1. In<sub>2</sub>GaAs<sub>3</sub> [I-4m2]: PBEsol theoretical bandgap energy 0.0 eV
2. Cd<sub>4</sub>HgS<sub>2</sub>Te<sub>3</sub> [Cm], +2% (100) biaxial strain: PBE energy relative to the unstrained structure 4.401 meV atom⁻¹, average of the two in-plane principal stresses (tension taken as positive) 1.183 GPa
3. ordered Ba₀.₅Sr₀.₅HfO₃ [P4/mmm], (001) plane strained biaxially by +1.6%, remaining dimensions unchanged: PBE theoretical lowest direct bandgap 3.835 eV
4. MnZn4S5 [P3m1], -1.6% biaxial strain in the (11-20) plane: PBEsol theoretical bandgap energy 0.3 eV
5. Tl3SbS3 [R3m], +2.25% uniaxial strain along [11-20], other dimensions held: r²SCAN lowest zone-centre optic mode frequency (negative when imaginary) 28.17 1/cm, one-third of the trace of the high-frequency dielectric tensor 7.970, directionally averaged long-wavelength refractive index 2.823
6. B<sub>2</sub>PN, freestanding sheet, isotropic in-plane strain of -1.5%: PBEsol energy relative to the unstrained structure 12.99 meV atom⁻¹, mean normal membrane stress (tension positive) -3.985 N/m
7. Ti<sub>3</sub>N<sub>2</sub>O<sub>3</sub> [Cmc2<sub>1</sub>], +1.6% (001) biaxial strain: SCAN (remark: doubtful) conduction-band effective mass 1.66 m_0
8. In2SnO5 [Pnma]: SevenNet-l3i5 (machine-learned potential) average volume per atom 15 Å³/atom
9. PbCaZr<sub>2</sub>O<sub>6</sub> [I-42m]: r²SCAN (remark: doubtful) conduction-band effective mass 0.52 m_0
10. YSc<sub>2</sub>AlN<sub>4</sub> [P2/m]: WC theoretical lowest direct bandgap 0.202 eV
11. MoNb<sub>7</sub>N<sub>8</sub> [Pmmm]: PBEsol average volume per atom 10 Å³/atom
12. h-ScN: PBE0 theoretical lowest direct bandgap 2.987 eV [experiment: ScN (rock-salt, Fm-3m): smallest direct gap 2.1 eV]